Calculated properties

* La2BiAlO6 (I4/m, #87): DFT (PBEsol) computed bandgap energy 1.7 eV
* WC-type niobium nitride, +0.5% uniaxial deformation along [0001]: WC density of states within about 0.2 eV of the Fermi energy 0.115 states/eV per atom